{"formula": "Hf2ZrMoSe8", "sg": "C2/m", "xc": "BEEF-vdW", "density of states within about 0.4 eV of the Fermi energy [states/eV per atom]": 0.390, "spin polarization near the Fermi level [%]": 32.99, "maximum spin magnetic moment on a single atom [μB]": 1.271}